[PBEsol] BaIrRhB₂ [I4̄m2] (remark: doubtful): product of resistivity and electron mean free path along the c direction = 38.99 10⁻¹⁶ Ω m²
[PBEsol] LiInGeF₆ [P312] (remark: without LO-TO splitting): highest optical phonon frequency at Γ = 569 1/cm
[mTASK] GaAl2As2Sb [Cm]: electron band mass = 0.20 m0
[N12] MgRh₂Si [Fm3̄m]: near-Fermi-level density of states (DOS, window half-width ≈ 0.2 eV) = 0.374 states/eV per atom, average Fermi velocity = 4.225 10⁵ m/s
[BLYP] Nb₂RuN [P6̄m2]: formation energy per atom = -0.5 eV per atom
[PBEsol] Y₁₀PN [P2/m]: N–neighbour distance averaged over the 6 closest atoms = 2.435 Å, P–neighbour distance averaged over the 6 closest atoms = 2.639 Å
[WC] Ga₃AlP₂As₂ [Fmm2]: atomic volume = 22 Å^3/atom
[r2SCANh] NaLiCdO2 [P3m1], +3% biaxial strain in the (11-20) plane, other dimensions held: calculated Eg (direct) = 2.092 eV
[PBEsol] CuAgAl₂Se₄ [I4̄]: hole effective mass mh* harmonically averaged over directions = 0.358 m0, Voigt–Reuss–Hill shear modulus = 23.19 GPa, Young's modulus (Voigt–Reuss–Hill average) = 62.42 GPa, max. Γ phonon freq. (computed cell) = 361.2 1/cm, AgAlSe₂–CuAlSe₂ mixing energy (I4̄2d endmembers as reference) = 7.818 meV atom⁻¹, Poisson's ratio (Voigt–Reuss–Hill average) = 0.346
[BLYP] Y₄RuCo [I422]: atomic volume = 25 Å^3/atom
[r2SCAN] rhombohedral V₂O₃, -2% biaxial strain parallel to (112̄0): near-Fermi-level density of states (DOS, window half-width ≈ 0.2 eV) = 0.466 states/eV per atom, spin polarization around the Fermi energy = 100 %, largest local spin magnetic moment μ_spin = 1.636 Bohr magnetons; vs expt.: unstrained V2O3 (R-3c): ordered moment 1.2 μB (for V)
[r2SCAN] CaSn2Bi [P4/mmm]: D_calc = 7.171 g cm⁻³, mean nearest-neighbor separation = 3.338 Å, lattice constant a = 4.720 Å, lattice constant c = 5.056 Å, avg. NN distance at the Bi site (12 neighbors) = 3.418 Å
[MS-PBEl] W2GaC [P63/mmc], at 4.5 GPa: calculated electronic band gap = 0.0 eV
[GFN1-xTB (tight binding)] Pb₄GeSe₃Te₂ [R3m]: softest optical mode frequency at q = 0 (negative if unstable) = -110.0 1/cm
[SOGGA] WRuRhPt [Pmmm]: near-Fermi-level density of states (DOS, window half-width ≈ 0.2 eV) = 0.790 states/eV per atom, average Fermi velocity = 3.848 10⁵ m/s
[optB86b-vdW+U] AgErS₂ [R3̄m], lattice fixed to that of KErS₂: magnetic moment = 0.8 Bohr magnetons per atom
[LDA] BaY [P6̄m2]: formation energy per atom = 0.2 eV per atom
[HSE06] Ta3TiRh4 [I4/mmm]: formation energy per atom = -0.7 eV per atom
[PBEsol] W3Ge4 [I4/mmm]: Voigt–Reuss–Hill shear modulus = 151.6 GPa, Young's modulus (Voigt–Reuss–Hill average) = 366.2 GPa, C11 = 340.7 GPa, C12 = 159.1 GPa, C13 = 127.0 GPa, C33 = 369.6 GPa
[AM05] osbornite (TiN): near-Fermi-level density of states (DOS, window half-width ≈ 0.2 eV) = 0.402 states/eV per atom, average Fermi velocity = 7.292 10⁵ m/s, direction-averaged ωp = 7.912 eV, product of resistivity and electron mean free path, averaged over directions = 5.957 10⁻¹⁶ Ω m²; vs expt.: plasma energy 7 eV
[MACE-MPA-0 (machine-learned potential)] WRu₂Ni [P4/mmm], -2% [001] uniaxial strain: strain energy per atom = 3.926 meV atom⁻¹, longitudinal stress in uniaxial tension (+) or compression (−) = -4.716 GPa
[DSH] zinc-blende GaAs [F4̄3m]: calculated electronic band gap = 1.6 eV; vs expt.: band gap 1.43 eV (bulk)
[M11-L] ZrPd2P2 [P-3m1]: near-Fermi-level density of states (DOS, window half-width ≈ 0.2 eV) = 0.677 states/eV per atom
[HSE06] SrMgAgSi₂ [I4̄m2] (remark: without LO-TO splitting): highest optical phonon frequency at Γ = 423 1/cm